DFT results

Crystal  Symmetry  Functional  Remark  Result
InB5P3Sb3  P3m1, No. 156  PBEsol  -  min. optical phonon freq. at Γ (imag. as negative) 23.86 cm-1
Mg2Zn2STe3  Pm, No. 6  r2SCAN  -  average Mg-site bond length (4 nearest neighbors) 2.698 angstrom
NaLiPd3O4  Imm2, No. 44  HSE06  doubtful: the cell and its end members may not have kept one structure  energy of mixing ΔE_mix (reference states: Na2Pd3O4 and Li2Pd3O4, both in space group Immm) 5.223 meV per atom
MgCd3S4  P3m1, No. 156  HSE06  -  theoretical minimum direct band gap 2.522 eV